Formula  Space group  System  Method  Remark  Result
ScTaFe  Fmmm  (110) surface, 4.5 Å film  GGA-PBEsol  doubtful  calculated E_g 0.0 eV
Si12C10SnGe  Amm2  -  r²SCAN  -  ΔE_f 0.0 eV per atom
ZrSnS2Se2  Cm  nanosheet, 1-layer  DFT-LDA  -  density of states within about 0.2 eV of the Fermi energy 0.165 states/eV per atom
LaH2F  P6/mmm  -  PBE0@PBE  -  calculated largest spacing between adjacent energy levels near the Fermi level 3.932 eV; calculated energy gap between occupied and unoccupied states 3.932 eV
Pb3S2Se  P-1  Se(Pb)^× (next to 5 S and 1 Se), 36 atoms/cell  HSE  -  calculated largest spacing between adjacent energy levels near the Fermi level 0.410 eV
Sc4Ir7Si6  Im-3m  V(Ir)^× (6-fold site), 34-atom supercell, referenced to the pure elements  LAK  doubtful: it includes the strain energy of another functional's geometry  formation energy E_f 6.2 eV
Y2Sc3AlN6  C2/m  -  r²SCAN  -  effective mass of electrons 0.28 m0
GeS  -  Pb(Ge) in a sheet, substituted fraction x = 1/16  r²SCAN+rVV10  doubtful  conduction band minimum below the vacuum level 3.3 eV
KBi2  I4_1/amd  -  r²SCAN+D3(BJ)  doubtful  density of states within about 0.4 eV of the Fermi energy 0.426 states/eV per atom
Sc2GeSiO7  Cm  -  optB86b-vdW  -  effective mass of electrons 2.18 m0
4H-SnS2  -  nanosheet, layer count 5  PBE+D3(BJ)  -  mean nearest-neighbour (NN) spacing 2.582 Å; thickness between the outermost atoms 26.33 Å; average layer spacing d_avg 5.841 Å
Fe3PtNi2  Cmmm  -  SevenNet-0 (machine-learned potential)  -  G_VRH 53.13 GPa; Hill Young's modulus E_H 143.4 GPa; polycrystalline Poisson's ratio ν (Hill average) 0.349; longitudinal acoustic velocity (polycrystalline average) 4.551 km/s; polycrystalline transverse sound velocity 2.189 km/s; Θ_D (elastic) 320.2 K
GeSi3O8  P2/m  V(Si)^× (site 1 of 2), 48-atom supercell, referenced to the pure elements  TPSS  doubtful: it includes the strain energy of another functional's geometry  formation energy E_f 14.5 eV
InGaSe2  P6_3mc  Ge(Ga), 1-in-8 doping, with -1.5% equibiaxial strain parallel to (0001)  DFT-LDA  doubtful: the moment doesn't fit the electron count, so bands are partly filled on this k-mesh  net spin magnetic moment per cell 0.709 Bohr magnetons; largest atomic spin magnetic moment 0.123 Bohr magnetons
InGa2N3 (100) surface  Cmc2_1  t_film = 9.9 Å  HSE06@PBE  -  conduction band minimum below the vacuum level 4.5 eV
TiAl2  Cmcm  neutral Al vacancy (next to 8 Al and 4 Ti), 36-atom cell, Ti-rich  PET-OMat-S (machine-learned potential)  -  formation energy E_f 1.7 eV